First-principles data

When HgPb2Sn [Cm] (at 1.5 GPa) is calculated with PBEsol, the volume is 26.7 Å³ per atom. When KLaZr₂O₆ [#38] is calculated with r2SCAN, the hole mass (harmonic mean over directions) is 1.424 m_e. When MgZnO2 [Pm] is calculated with PBE, the volume is 12.8 Å³ per atom. When Th₂CeO₆ [#71] (uniaxial [001] strain of +1.6%, laterally clamped) is calculated with r2SCAN (remark: doubtful), the electron effective mass is 6.96 electron masses. We ran LDA on SiO2 [P6222] and found that its energy relative to the P41212 structure is 4.85 meV/atom. When Li8GeO6 [P63cm] (+0.5% uniaxial strain along [1-100]) is calculated with HSE06@PBE, the computed band gap is 5.40 eV. When WMoO₄ [#65] is calculated with r2SCAN (remark: without LO-TO splitting), the highest zone-center phonon is 723 cm⁻¹. We ran r2SCAN on Ba₂Mg₂CoF₁₀ [#12] and found that its magnetic moment is 0.00 μB per atom.